Calculated properties

With r2SCAN+rVV10, we obtain for Ca2Ni3O8 (No. 12) a computed lowest direct bandgap of 1.195 eV.
Calculations on Li5CuO4(100) surface (No. 2) (13.2 Å slab) with r2SCAN-L yield a computed lowest direct bandgap of 1.231 eV.